Simulation summary

Hf<sub>5</sub>ZrS<sub>3</sub> (hafnium zirconium sulfide) (R3) by PET-MAD-S 1.6 (machine-learned potential) => shear modulus (VRH average) 74.18 GPa, Young's modulus (Voigt–Reuss–Hill average) 185.9 GPa, maximum zone-centre vibrational frequency of the computational cell 367.6 cm-1, mixing enthalpy with respect to P-3m1 Zr<sub>2</sub>S and P-3m1 Hf<sub>2</sub>S 4.302 meV atom⁻¹, Poisson's ratio (Voigt–Reuss–Hill average) 0.253, longitudinal sound velocity v<sub>l</sub> (polycrystalline) 4.681 km s⁻¹
Ba2Sr2Ca3 (P-1), (001) surface, 17.4 Å film by r2SCAN+SOC => near-Fermi-level density of states (DOS, window half-width ≈ 0.2 eV) 1.411 states/eV per atom
scheelite-type NdAsO<sub>4</sub>, (001) face, slab thickness = 8.6 Å by PET-OMat-S (machine-learned potential) => surface energy σ 0.65 J/m2
CsGaCl<sub>3</sub> (cesium gallium chloride) (P-1), (010) face, slab thickness = 13.3 Å by PBEsol+D3(BJ) => EA 2.08 eV
Ga<sub>2</sub>AlB<sub>5</sub>N<sub>8</sub> (Pm) by r2SCAN meta-GGA => lattice constant a 4.859 angstrom, lattice parameter b 2.772 angstrom, c lattice constant 9.220 angstrom
V-Cr-Ir compound VCrIr<sub>6</sub> (P-6m2) by r2SCAN meta-GGA => lattice constant a 5.410 angstrom, c lattice constant 4.302 angstrom
SrYPt<sub>2</sub>P<sub>2</sub> (strontium yttrium platinum phosphide) (P-3m1), (11-20) face, slab thickness = 4.1 Å by r2SCAN+SOC => near-Fermi-level density of states (DOS, window half-width ≈ 0.2 eV) 0.353 states/eV per atom
Cd<sub>2</sub>GeSe<sub>4</sub> (I-42m) by DFT (PBEsol) => cell volume per atom 27.6 Å^3/atom
LaPd<sub>2</sub>Ge (lanthanum palladium germanide) (Pnma), Pd-site Cu (Cu<sub>Pd</sub>), 1/16 substitution by HSE06 hybrid DFT => near-Fermi-level density of states (DOS, window half-width ≈ 0.4 eV) 0.323 states/eV per atom
LaSn<sub>2</sub>Sb (lanthanum tin antimonide) (P4/mmm) by r2SCAN meta-GGA => near-Fermi-level density of states (DOS, window half-width ≈ 0.4 eV) 0.564 states/eV per atom
Sc<sub>2</sub>Rh<sub>4</sub>ZnAgB (I4mm) by r2SCAN meta-GGA => near-Fermi-level density of states (DOS, window half-width ≈ 0.4 eV) 0.223 states/eV per atom, shear modulus (VRH average) 53.80 GPa, Young's modulus (Voigt–Reuss–Hill average) 145.8 GPa, mixing enthalpy with respect to I4/mmm Sc<sub>2</sub>Rh<sub>4</sub>Zn<sub>2</sub>B and I4/mmm Sc<sub>2</sub>Rh<sub>4</sub>Ag<sub>2</sub>B -9.008 meV atom⁻¹, Poisson's ratio (Voigt–Reuss–Hill average) 0.355, longitudinal sound velocity v<sub>l</sub> (polycrystalline) 5.236 km s⁻¹
Fe-Al compound Fe<sub>5</sub>Al<sub>2</sub> (R-3m) by MEAM (force field) => shear modulus (VRH average) 64.50 GPa, Young's modulus (Voigt–Reuss–Hill average) 168.3 GPa, C11 255.2 GPa, C12 90.10 GPa, C13 76.15 GPa, C33 298.9 GPa
orthorhombic MgSiN<sub>2</sub>, Si-site Nb (Nb<sub>Si</sub>), 1/8 substitution by HSE06 hybrid DFT => lattice constant a 5.386 angstrom, lattice parameter b 6.470 angstrom, c lattice constant 5.020 angstrom, mean dopant–neighbour distance over the 4 closest atoms 1.983 angstrom, relative change in mean atomic volume 3.437 %
Zr<sub>5</sub>CN<sub>4</sub> (Immm), neutral vacancy on the Zr sublattice (V<sub>Zr</sub>) (site 1 of 3), supercell of 30 atoms by r2SCAN meta-GGA => near-Fermi-level density of states (DOS, window half-width ≈ 0.4 eV) 0.241 states/eV per atom
ZrTaSnSe<sub>6</sub> (zirconium tantalum tin selenide) (Cm) by r2SCAN meta-GGA (remark: doubtful: it includes the strain energy of another functional's geometry) => formation energy from the elements -0.94 eV per atom
B2 PdAl (Pm-3m) by MS1 => near-Fermi-level density of states (DOS, window half-width ≈ 0.4 eV) 0.315 states/eV per atom
Ti<sub>6</sub>Ga<sub>2</sub>N (titanium gallium nitride) (P4/mmm), neutral interstitial B atom (B<sub>i</sub>), supercell of 36 atoms by DFT-LDA => near-Fermi-level density of states (DOS, window half-width ≈ 0.4 eV) 0.995 states/eV per atom
Ca2LaAg2Ge2, (11-20) film, about 11 Å thick (on the ordered crystal's own axes), with Au for the outermost Ag by vdW-DF-cx => near-Fermi-level density of states (DOS, window half-width ≈ 0.2 eV) 0.495 states/eV per atom
Mn-Co compound Mn<sub>5</sub>Co (Cmmm), (100) face, slab thickness = 7.0 Å by DFT-LDA (remark: doubtful: it includes the strain energy of another functional's geometry) => surface energy σ 4.18 J/m2
MgZn<sub>3</sub>S<sub>4</sub> (magnesium zinc sulfide) (Pmm2), Mg-site In (In<sub>Mg</sub>), 1/4 substitution by WC => total magnetization of the cell 0.926 μ_B, largest atomic spin magnetic moment 0.294 μ_B
Ti-Co-Ag compound Ti<sub>4</sub>CoAg (P4/mmm), (101) face, slab thickness = 11.3 Å by EAM (force field) => surface energy σ 1.58 J/m2
Lu-Zn compound LuZn<sub>2</sub> (Imma), (110) face, slab thickness = 5.5 Å by DFT (PBEsol) => WF 3.59 eV
Zr-In-Al compound Zr<sub>2</sub>InAl (I-4m2) by r2SCAN+D3(BJ)-ATM => cell volume per atom 20.9 Å^3/atom
Ba-Ca compound Ba<sub>5</sub>Ca, (10-10) thin film, ~13 Å slab cut parallel to {11-20} of the hexagonal parent structure, with Mg occupying the outermost Ba sites by HSE06 hybrid DFT (remark: doubtful: this k-mesh is coarse for a metal) => WF 2.99 eV